Simulation summary

| crystal | symmetry | case | method | surface energy [J/m²] |
|---|---|---|---|---|
| CuTa2S4 | Pmn21 | (001)-oriented surface | r2SCAN | 0.64 |